{"formula": "okayamalite (Ca₂B₂SiO₇)", "case": "under uniaxial strain of +2% in the [100] direction", "xc": "DFT (PBEsol)", "energy relative to the unstrained cell [meV/atom]": 3.047, "uniaxial stress, positive in tension [GPa]": 4.903}
{"formula": "Ti4CN3", "sg": "Cmmm", "case": "-0.8% uniaxial strain along [010]", "xc": "PET-OMAD-S (machine-learned potential)", "energy relative to the unstrained cell [meV/atom]": 1.032, "uniaxial stress, positive in tension [GPa]": -4.469}